{"formula": "tetragonal LiAgAl2Se4", "sg": "I-4", "xc": "r2SCAN meta-GGA", "net moment [μB per atom]": 0.0}
{"formula": "Sr3B2S6", "sg": "R-3c", "xc": "r2SCAN meta-GGA", "net moment [μB per atom]": 0.0}